Task: estimate the r²SCAN+rVV10 result for the band of the O-H stretch of weakly hydrogen-bonded OH bonded to Si (3 modes per cell) at the reacting site before the step O-H* + Si(nPr)(OMe)3 → O-Si(nPr)(OMe)2* + MeOH on OH-terminated α-cristobalite SiO2(101) with 4.9 single Si-OH groups per nm² (1.6 nm² cell) (remark: not checked against measurements).
Answer: infrared intensity I_⊥ (per cell, field perpendicular to the surface plane) 54 km/mol

Q: What does rev-vdW-DF2 give for the band of the bend of SiH bonded to three Si (the higher in wavenumber of 2 such; 2 modes per cell) at the reacting site after the step Si2H6(g) → SiH3* + SiH3* (at two bonded surface atoms (bare Ge and bare Ge)) on otherwise H-covered Si(110) (1.3 nm² cell) (remark: not checked against measurements; the product may have lower forms)?
A: The infrared intensity I_⊥ (per cell, field perpendicular to the surface plane) is 0.0 km/mol.